Simulation summary

Formula, Space group, System, Method, Result
wurtzite GaN, P63mc, "Al on Ga's site next to Be on Ga's site, charge 0, spin 1/2, about Cs symmetry, nucleus: Ga with 4 N at 1.94 to 1.95 Å, 4.36 Å from the atom with the most spin, mean of 2 alike", r2SCAN on HSE06 geometries, e²qQ/h for ⁶⁹Ga 2.18 MHz; local spin population from Voronoi analysis 0.001 electrons
beta-gallia, -, "Ca(Ga)–Hf(Ga) center, charge +1, spin 1/2, on the Ga site with 6 O at a mean 2.00 Å and the Ga site with 6 O at a mean 2.00 Å, about C1 symmetry, nucleus: Ga with 6 O at 1.93 to 2.07 Å, 2.07 Å from the atom with the most spin", HSE06 hybrid DFT, e²qQ/h for ⁶⁹Ga 14.9 MHz; EFG asymmetry (Vxx − Vyy)/Vzz 0.63; local spin population from Voronoi analysis -0.005 electrons; s-orbital spin population in the atom's PAW sphere -0.003 electrons; Np↑ − Np↓ in the atom's PAW sphere -0.005 electrons